Computed values

Task: estimate the rev-vdW-DF2 result for 6-layer WSe₂ with the layer registry AbA/BcB/CaC/BcB/CaC/BcB (site letters run upward through the stack, cations lowercase and anions uppercase) (remark: not checked against measurements; sensitive to the choice of valence shells).
Answer: out-of-plane distance between the interfacial atomic planes of layers 1 and 2 from the bottom 3.184 Å, out-of-plane distance between the interfacial atomic planes of layers 2 and 3 from the bottom 3.183 Å, out-of-plane distance between the interfacial atomic planes of layers 3 and 4 from the bottom 3.184 Å, out-of-plane distance between the interfacial atomic planes of layers 4 and 5 from the bottom 3.183 Å and out-of-plane distance between the interfacial atomic planes of layers 5 and 6 from the bottom 3.182 Å